| compound | symmetry | case | functional | remark | result |
|---|---|---|---|---|---|
| HfO2 + 6.25 at.% Sm (cation basis), orthorhombic Pbca, antipolar, with 1.56% of O sites empty to balance the dopant charge | - | zero pressure, one Hf30Sm2O63 SQS | r2SCAN meta-GGA | not checked against measurements | smallest pseudocubic lattice constant 5.047 Å; pseudocubic lattice parameter b_pc, with a_pc ≤ b_pc ≤ c_pc 5.095 Å; longest pseudocubic lattice parameter 5.252 Å |
| rhombohedral ZnInGaO4 (IGZO) | R3m, rhombohedral | N replacing O (N_O), 1 × 10²⁰ cm⁻³ defects of charge -1 on oxygen sites surrounded by 3 Ga and 1 Zn, ordered structural model, phonon scattering by carriers ignored | r2SCAN + T-matrix and Boltzmann transport | this method missed its lab check on dopants that give free carriers; the defect's scattering is probably a little low; the real, disordered material conducts heat much less well | ⟨τ_ph-def⁻¹⟩ at 0.5 THz 0.0046 ns⁻¹; ⟨τ_ph-def⁻¹⟩ at 1 THz 0.068 ns⁻¹; ⟨τ_ph-def⁻¹⟩ at 1.5 THz 0.35 ns⁻¹; ⟨τ_ph-def⁻¹⟩ at 2 THz 1.7 ns⁻¹; ⟨τ_ph-def⁻¹⟩ at 3 THz 16 ns⁻¹; ⟨τ_ph-def⁻¹⟩ at 4 THz 13 ns⁻¹ |
| NiSi2 | Fm-3m | free-standing 1.79 nm thick (100) film, 13 atomic layers, both faces Si-terminated | RPBE on rescaled r2SCAN geometries | this method missed its lab check on elements' work functions | work function 4.67 eV |
| Ti-site-substituted CaTiO3 in the perovskite structure (4 Hf per 8 f.u.) | - | one SQS supercell relaxed to zero stress, P1 symmetry, pseudocubic a ≤ b ≤ c | PBEsol on r2SCAN+rVV10 geometries | not checked against measurements | ⟨Z*_aa⟩ of Ca 2.40 e; mean Ca BEC along b 2.43 e; mean Z*_cc(Ca) 2.48 e; ⟨Z*_aa⟩ of Ti 5.91 e; mean Ti BEC along b 5.98 e; mean Z*_cc(Ti) 5.90 e |
| TiNI3 adsorbed on N/Ti-terminated TiN(100) | - | - | r2SCAN+rVV10//rev-vdW-DF2 | the same calculation in rev-vdW-DF2 missed its lab check | energy of formation from Ti(s), HI(g), NH3(g) and H2(g) -7.36 eV |
| bare W(110) | - | reaction [CH3O3S]* + Hf(NMe2)4 → NMe2* + [CH3O3S]Hf(NMe2)3* (Hf(NMe2)4 = tetrakis(dimethylamido)hafnium) at a full inhibitor layer of methanesulfonic acid (bound by MeSO3H → CH3SO3* + ½ H2; 6.1 per nm²), less one molecule per cell,, 1.48 nm² cell | r2SCAN+rVV10 | an unconfirmed saddle | r‡(Hf–O) for the reacting atoms 3.72 Å; r‡(Hf–N) for the reacting atoms 2.82 Å; r‡(N–W) for the reacting atoms 3.50 Å; r‡(O–W) for the reacting atoms 2.20 Å |
| amorphous SiO2 with 4.1 OH per nm² | - | CF3C2H4SH adsorbed, 1.45 nm² cell | ωB97M-V//r2SCAN+rVV10 | not checked against measurements; one patch of a glass that a learned potential made; the slab has a lower form | energy of molecular adsorption, with negative values meaning bound -0.84 eV |
| the reaction chain-C6* → CCCC* + C2* on Mo(321) | - | chain-C6: a chain of bare carbon atoms | RPBE//rev-vdW-DF2 | further bonds break past the saddle | E_TS − E_IS, with the adsorbed reactant as initial state 0.49 eV |
| pseudomorphic Ir on bare ZrN(100) | - | - | rev-vdW-DF2 | the same calculation in r2SCAN+rVV10 missed its lab check on wetting; a stack has a lower form in a 2×2 cell | film growth energy per atom for monolayer 2, referenced to the relaxed bulk metal 0.55 eV; film growth energy per atom for monolayer 3, referenced to the relaxed bulk metal -0.12 eV |
| conversion of HfI2* and H* to HfI* and HI* on the Si-terminated (210) facet of HfSi (unit cell with b < c < a) | - | - | r2SCAN+rVV10//rev-vdW-DF2 | this method puts whole depositions too far uphill | surface reaction energy ΔE, each adsorbate in its own cell 2.55 eV |
| cubic perovskite strontium titanium oxide | - | N replacing O (N_O) | DD-RSH-CAM | a further charge may be stable; this method missed its lab check | highest stable charge state 3 e; lowest charge state that is stable -1 e |
| TiO2 (anatase, 8 f.u. cell, 1 Hf in place of Ti) | - | (101) thin film, -2% in-plane biaxial strain, Cm symmetry | DFT (PBEsol) | not checked against measurements | strain energy E_strain relative to the zero-stress cell 22.5 meV per formula unit; average in-plane normal stress (positive in tension) -4.9 GPa |